DFT results

bare amorphous HfO2, reaction Ru(tmm)(CO)3 → Ru(tmm)(CO)2* + CO (Ru(tmm)(CO)3 = tricarbonyl(trimethylenemethane)ruthenium) at a full inhibitor layer of butanethiol (bound by BuSH → C4H9S* + H*; 0.8 per nm²), 1.19 nm² cell, gas at 10 Pa by transition-state theory on r2SCAN+rVV10 (remark: not checked against measurements; from a constrained structure, not a true saddle; one patch of a glass that a learned potential made; with estimated vibrations) → lg(r_net / s⁻¹) per site, competing pathways excluded, T = 150 °C -12.3, lg(r_net / s⁻¹) per site, competing pathways excluded, T = 250 °C -9.6, lg(r_net / s⁻¹) per site, competing pathways excluded, T = 350 °C -8.2
W (110), bare, reaction [C4H9S]* + Hf(MeCp)2Me(OMe) → Me* + [C4H9S]Hf(MeCp)2(OMe) (Hf(MeCp)2Me(OMe) = methoxo(methyl)bis(methylcyclopentadienyl)hafnium) at a full inhibitor layer of butanethiol (bound by BuSH → C4H9S* + ½ H2; 6.1 per nm²), surface cell area 1.48 nm², p = 10 Pa by transition-state theory on optB88-vdW//r2SCAN+rVV10 (remark: not checked against measurements; an inhibitor lifts off the surface, over an unknown barrier; from a constrained structure, not a true saddle; the final products' energy is unknown; with estimated vibrations) → lg(r_net / s⁻¹) per site, competing pathways excluded, T = 150 °C -102.2, lg(r_net / s⁻¹) per site, competing pathways excluded, T = 250 °C -83.7, lg(r_net / s⁻¹) per site, competing pathways excluded, T = 350 °C -71.1
Cu (111), bare, reaction C12H28NSi* + H2 → SiMe2(nOct)(NMe2) + H* at a full inhibitor layer of (dimethylamino)dimethyl(octyl)silane (bound by SiMe2(nOct)(NMe2) → SiC12H28N* + ½ H2; 1.3 per nm²), surface cell area 1.48 nm², p = 10 Pa by transition-state theory on optB88-vdW//r2SCAN+rVV10 (remark: r2SCAN+rVV10 missed its lab check on layers' densities and losses; crowded by its periodic images) → lg(r_net / s⁻¹) per site, competing pathways excluded, T = 150 °C -4.6, lg(r_net / s⁻¹) per site, competing pathways excluded, T = 250 °C -3.1, lg(r_net / s⁻¹) per site, competing pathways excluded, T = 350 °C -2.1, lg(r_net / s⁻¹) per site, competing pathways excluded, T = 450 °C -1.4
Cl-terminated α-cristobalite SiO2(101) (4.9 Cl/nm²), reaction MoOCl4 → MoOCl4(Cl)* (in which the surface's Si-Cl bond parts, with what it took from the surface in brackets), surface cell area 1.63 nm², p = 10 Pa by transition-state theory on HSE06-D3(BJ)//r2SCAN+rVV10 (remark: r2SCAN+rVV10 missed its lab check on sticking probabilities; the product can fall back, so it assumes a further step that takes 1 s) → lg(r_net / s⁻¹) per site, competing pathways excluded, T = 150 °C -13.6, lg(r_net / s⁻¹) per site, competing pathways excluded, T = 250 °C -13.5, lg(r_net / s⁻¹) per site, competing pathways excluded, T = 350 °C -13.5, lg(r_net / s⁻¹) per site, competing pathways excluded, T = 450 °C -13.5
pristine TiN(100), reaction Co(iPr-amd)2 → C16H33CoN4* + H* (by C-H scission, with the H going to the surface's N; Co(iPr-amd)2 = bis(N,N'-diisopropylacetamidinato)cobalt), surface cell area 1.78 nm², p = 10 Pa by transition-state theory on optB88-vdW//r2SCAN+rVV10 (remark: r2SCAN+rVV10 missed its lab check on sticking probabilities; the adsorbed molecule has a nearly broken bond; the product can fall back, so it assumes a further step that takes 1 s) → lg(r_net / s⁻¹) per site, competing pathways excluded, T = 150 °C -14.9, lg(r_net / s⁻¹) per site, competing pathways excluded, T = 250 °C -12.4, lg(r_net / s⁻¹) per site, competing pathways excluded, T = 350 °C -10.7, lg(r_net / s⁻¹) per site, competing pathways excluded, T = 450 °C -9.4
bare Ru(0001), reaction [C8H17O3P]H* + HfCp(NMe2)3 → [C8H17O3P]Hf(C5H5)(NMe2)2* + HNMe2 (HfCp(NMe2)3 = (cyclopentadienyl)tris(dimethylamido)hafnium) at a full inhibitor layer of octylphosphonic acid (bound by OctPO3H2 → PC8H18O3* + ½ H2; 5.7 per nm²), less one molecule per cell,, 1.57 nm² cell, gas at 10 Pa by transition-state theory on r2SCAN+rVV10 (remark: not checked against measurements; from a constrained structure, not a true saddle; the final products' energy is unknown; the reference layer relaxed to a lower form; with estimated vibrations) → lg(r_net / s⁻¹) per site, competing pathways excluded, T = 150 °C -75.7, lg(r_net / s⁻¹) per site, competing pathways excluded, T = 250 °C -62.6, lg(r_net / s⁻¹) per site, competing pathways excluded, T = 350 °C -53.6
OH-terminated hexagonal La2O3(0001) at a coverage of 10.0 OH nm⁻², reaction Ru(tmm)(CO)3 → Ru(tmm)(CO)2* + CO (Ru(tmm)(CO)3 = tricarbonyl(trimethylenemethane)ruthenium), surface cell area 1.20 nm², p = 10 Pa by transition-state theory on rev-vdW-DF2//r2SCAN+rVV10 (remark: this method missed its lab check on sticking probabilities; a lower path may exist; includes a rearrangement of the surface; other bonds change too; the slab has a lower form; the surface has many forms, and lower ones may exist; with estimated vibrations) → lg(r_net / s⁻¹) per site, competing pathways excluded, T = 150 °C -14.0, lg(r_net / s⁻¹) per site, competing pathways excluded, T = 250 °C -11.6, lg(r_net / s⁻¹) per site, competing pathways excluded, T = 350 °C -9.9, lg(r_net / s⁻¹) per site, competing pathways excluded, T = 450 °C -8.7
Si(100)-(2×1):H with one H per dimer atom, reaction Si-H* + Ru(tmm)(CO)3 → Si-Ru(CO)3(tmm·H)* (Ru(tmm)(CO)3 = tricarbonyl(trimethylenemethane)ruthenium), surface cell area 1.18 nm², p = 10 Pa by transition-state theory on r2SCAN+rVV10 (remark: this method missed its lab check on sticking probabilities; from a constrained structure, not a true saddle; with estimated vibrations) → lg(r_net / s⁻¹) per site, competing pathways excluded, T = 350 °C -8.9, lg(r_net / s⁻¹) per site, competing pathways excluded, T = 450 °C -7.5